Calculated properties

ScIrGe in Pnma, r2SCAN structure, axes b < a < c / r2SCAN + Boltzmann transport with a constant relaxation time (remark: this method missed its lab check on Hall coefficients for a constant mean free path; the mean Hall coefficient's sign depends on the scattering that is assumed) / ordinary weak-field Hall coefficient at 295 K (negative if electron-like) (field along a): 20.4 ×10⁻¹⁰ m³/C / ordinary weak-field Hall coefficient at 295 K (negative if electron-like) (field along b): 7.48 ×10⁻¹⁰ m³/C / ordinary weak-field Hall coefficient at 295 K (negative if electron-like) (field along c): -8.37 ×10⁻¹⁰ m³/C / ordinary weak-field Hall coefficient at 295 K (negative if electron-like) (averaged over directions): 6.50 ×10⁻¹⁰ m³/C
LiPdH in P4/mmm, r2SCAN structure / r2SCAN+SOC + Boltzmann transport with a constant mean free path (remark: the same calculation in r2SCAN missed its lab check; a component's sign depends on the scattering that is assumed) / ordinary weak-field Hall coefficient at 295 K (negative if electron-like) (field along a): -3.11 ×10⁻¹⁰ m³/C / ordinary weak-field Hall coefficient at 295 K (negative if electron-like) (field along c): 3.34 ×10⁻¹⁰ m³/C / ordinary weak-field Hall coefficient at 295 K (negative if electron-like) (averaged over directions): -0.963 ×10⁻¹⁰ m³/C
SrRu<sub>2</sub>P<sub>2</sub> in I4/mmm, relaxed using the r2SCAN functional / r2SCAN + Boltzmann transport with a constant mean free path (remark: this method missed its lab check) / ordinary weak-field Hall coefficient at 295 K (negative if electron-like) (field along a): 4.39 ×10⁻¹⁰ m³/C / ordinary weak-field Hall coefficient at 295 K (negative if electron-like) (field along c): -3.43 ×10⁻¹⁰ m³/C / ordinary weak-field Hall coefficient at 295 K (negative if electron-like) (averaged over directions): 1.79 ×10⁻¹⁰ m³/C
CaCdPb in P-62m, relaxed using the r2SCAN functional / HSE06 + Boltzmann transport with a constant mean free path (remark: the same calculation in r2SCAN missed its lab check; a component's sign depends on the scattering that is assumed) / ordinary weak-field Hall coefficient at 295 K (negative if electron-like) (field along a): -24.6 ×10⁻¹⁰ m³/C / ordinary weak-field Hall coefficient at 295 K (negative if electron-like) (field along c): -9.34 ×10⁻¹⁰ m³/C / ordinary weak-field Hall coefficient at 295 K (negative if electron-like) (averaged over directions): -19.5 ×10⁻¹⁰ m³/C
L12 Zr<sub>3</sub>In, relaxed using the r2SCAN functional / HSE06 + Boltzmann transport with a constant mean free path (remark: the same calculation in r2SCAN missed its lab check) / ordinary weak-field Hall coefficient at 295 K (negative if electron-like): 4.11 ×10⁻¹⁰ m³/C
L21 Pd<sub>2</sub>HfAl, relaxed using the r2SCAN functional / HSE06 + Boltzmann transport with a constant relaxation time (remark: the same calculation in r2SCAN missed its lab check on Hall coefficients for a constant mean free path; the lattice has imaginary phonons at 295 K in one or more functionals) / ordinary weak-field Hall coefficient at 295 K (negative if electron-like): 0.532 ×10⁻¹⁰ m³/C
YNiIn<sub>2</sub> in Cmcm, r2SCAN-relaxed structure, a < c < b / PBEsol + Boltzmann transport with a constant relaxation time (remark: the same calculation in r2SCAN missed its lab check on Hall coefficients for a constant mean free path) / ordinary weak-field Hall coefficient at 295 K (negative if electron-like) (field along a): 1.59 ×10⁻¹⁰ m³/C / ordinary weak-field Hall coefficient at 295 K (negative if electron-like) (field along b): 2.08 ×10⁻¹⁰ m³/C / ordinary weak-field Hall coefficient at 295 K (negative if electron-like) (field along c): 4.49 ×10⁻¹⁰ m³/C / ordinary weak-field Hall coefficient at 295 K (negative if electron-like) (averaged over directions): 2.72 ×10⁻¹⁰ m³/C
LaRh<sub>6</sub>Ge<sub>4</sub> in P-6m2, relaxed using the r2SCAN functional / r2SCAN+SOC + Boltzmann transport with a constant mean free path (remark: the same calculation in r2SCAN missed its lab check) / ordinary weak-field Hall coefficient at 295 K (negative if electron-like) (field along a): 4.36 ×10⁻¹⁰ m³/C / ordinary weak-field Hall coefficient at 295 K (negative if electron-like) (field along c): -10.2 ×10⁻¹⁰ m³/C / ordinary weak-field Hall coefficient at 295 K (negative if electron-like) (averaged over directions): -0.505 ×10⁻¹⁰ m³/C
Sc<sub>5</sub>Pd<sub>4</sub>Si<sub>6</sub> in Immm, structure optimized with r2SCAN, axes chosen so that c > b > a / r2SCAN+SOC + Boltzmann transport with a constant relaxation time (remark: the same calculation in r2SCAN missed its lab check on Hall coefficients for a constant mean free path; so anisotropic that a polycrystal's value can lie far from the mean) / ordinary weak-field Hall coefficient at 295 K (negative if electron-like) (field along a): -9.39 ×10⁻¹⁰ m³/C / ordinary weak-field Hall coefficient at 295 K (negative if electron-like) (field along b): 14.2 ×10⁻¹⁰ m³/C / ordinary weak-field Hall coefficient at 295 K (negative if electron-like) (field along c): 17.9 ×10⁻¹⁰ m³/C / ordinary weak-field Hall coefficient at 295 K (negative if electron-like) (averaged over directions): 7.58 ×10⁻¹⁰ m³/C
Hf<sub>5</sub>Ge<sub>3</sub> in P6<sub>3</sub>/mcm, relaxed using the r2SCAN functional / r2SCAN+SOC + Boltzmann transport with a constant relaxation time (remark: the same calculation in r2SCAN missed its lab check on Hall coefficients for a constant mean free path) / ordinary weak-field Hall coefficient at 295 K (negative if electron-like) (field along a): -1.65 ×10⁻¹⁰ m³/C / ordinary weak-field Hall coefficient at 295 K (negative if electron-like) (field along c): 10.8 ×10⁻¹⁰ m³/C / ordinary weak-field Hall coefficient at 295 K (negative if electron-like) (averaged over directions): 2.49 ×10⁻¹⁰ m³/C
Pd<sub>5</sub>ZnP in P4/mmm, relaxed using the r2SCAN functional / r2SCAN + Boltzmann transport with a constant relaxation time (remark: this method missed its lab check on Hall coefficients for a constant mean free path) / ordinary weak-field Hall coefficient at 295 K (negative if electron-like) (field along a): 1.51 ×10⁻¹⁰ m³/C / ordinary weak-field Hall coefficient at 295 K (negative if electron-like) (field along c): -2.07 ×10⁻¹⁰ m³/C / ordinary weak-field Hall coefficient at 295 K (negative if electron-like) (averaged over directions): 0.319 ×10⁻¹⁰ m³/C
NaGe<sub>6</sub>As<sub>6</sub> in C2/m, r2SCAN-optimized geometry with lattice parameters b < c < a / r2SCAN+SOC + Boltzmann transport with a constant relaxation time (remark: the same calculation in r2SCAN missed its lab check on Hall coefficients for a constant mean free path; a component's sign depends on the scattering that is assumed; so anisotropic that a polycrystal's value can lie far from the mean) / ordinary weak-field Hall coefficient at 295 K (negative if electron-like) (averaged over directions): -8.51 ×10⁻¹⁰ m³/C